{"formula": "M-type gadolinium tantalate", "xc": "SevenNet-0 (machine-learned potential)", "E_f [eV/atom]": -3.27}